Si(100)-(2×1), with one NH2 and one H on each dimer, and every NH2 on the same side of the row, etch step (*Si)2(*SiH)Si(NH2) + HF(g) + HF(g) → (*Si)(*SiH)SiF(NH2) + *SiH + HF(g) (HF breaking the Si-Si back bond, with a second HF as the proton's relay), 1.18 nm² cell | RPBE//r2SCAN+rVV10 (remark: r2SCAN+rVV10 missed its lab check on barriers; a higher saddle may lie on the way; a lower path may exist; the relay never takes the proton) | activation barrier (from the adsorbed state) 2.11 eV | transition-state energy (relative to the separated reactants) 1.17 eV | reverse barrier (from the adsorbed products) 1.50 eV